{"formula": "Ga on As's site near the interface of Al2O3 on cation-terminated In0.5Ga0.5As(001)", "case": "4.7 Å into the In0.5Ga0.5As from interface 2, the lower cation-terminated (001) face of In0.5Ga0.5As against Al2O3, at a site bonded to 2 Ga + 2 In", "xc": "TASK", "remark": "one site in one model; one charge is only metastable; not converged with the cell's size; the same calculation in HSE06 missed its lab check", "trap energy E_T − E_V for the +2/+1 transition, with respect to the In0.5Ga0.5As valence band [eV]": -0.51, "trap energy E_T − E_V for the +1/0 transition, with respect to the In0.5Ga0.5As valence band [eV]": -0.12}